First-principles data

Crystal, Space group, Case, Functional, Result
triclinic C10H11NTe, P-1, -, optPBE-vdW, electron effective mass 2.46 electron masses
orthorhombic Sn4CSi3, Amm2, +1% (001) biaxial strain, OFR2, density of states within about 0.2 eV of the Fermi level 0.106 states/eV per atom